Calculations on bis(acetylacetonato)dioxomolybdenum adsorbed on amorphous TiO2 with 4.1 OH per nm² (1.46 nm² cell) with rev-vdW-DF2//r²SCAN+rVV10 (remark: not checked against measurements; a lower, reacted state exists; one patch of a glass that a learned potential made) yield a molecular adsorption energy (negative if bound) of -1.52 eV.

With optB88-vdW//rev-vdW-DF2, we obtain for the reaction Ru(chd)(CO)3* → Ru(cyclo[CH2CHCHCHCHCH])(CO)3* + H* on Ru(0001) precovered with 3.8 NH per nm² (1.59 nm² cell, chd: 1,3-cyclohexadiene) (remark: the same calculation in rev-vdW-DF2 missed its lab check on clean surfaces' barriers) a barrier height from the adsorbed reactant to the transition state of 0.74 eV, an energy of the activated complex relative to the reactant in the gas phase of -2.26 eV and a ΔΔE_TS (covered − clean, each vs. gas phase) of 0.60 eV.